cadmium silicon phosphide chalcopyrite (under uniaxial strain of -1.6% in the [110] direction) was studied in r2SCAN0+SOC, where its theoretical smallest direct gap equals 2.870 eV. Experimentally, unstrained CdSiP2 (chalcopyrite, I-42d) has a smallest direct gap of 2.71 eV (90 K, thermoreflectance).
W₃CrO₁₂ in Cm (P = 15 GPa) was studied in rev-vdW-DF2 (remark: doubtful), where its mean electron effective mass equals 1.25 m_e.
Within DFT-r2SCAN, Sr₂Mn₄Si₃Ge in Amm2 (P = 4 GPa) (remark: doubtful: the run may have ended in a false, metastable or unconverged electronic or spin state) is found to have a density of states within about 0.2 eV of the Fermi level of 0.490 states/eV per atom, a spin polarisation near the Fermi level of -28.85 % and a largest spin moment on one atom of 2.596 μB.
Within DFT (LDA), ZrNi₂Cd₃ in P6/mmm (in the unit cell of ZrNi₂Zn₃) is found to have a net magnetic moment of 0.00 μB/atom.
Within DFT-PBEsol, Ni₂AgCu₂ in I4mm is found to have a net magnetic moment of 0.15 μB/atom.
Within DFT-HSE06, zinc metagermanate ilmenite is found to have a formation energy of -1.68 eV/atom.
Within AM05, CsLiHgTe₂ in I4̄m2 is found to have a bulk modulus of 21 GPa.
Within mBEEF, Rb2VBr5 in I4mm (-2.4% uniaxial strain along [001]) is found to have a net magnetic moment of 0.25 μB/atom.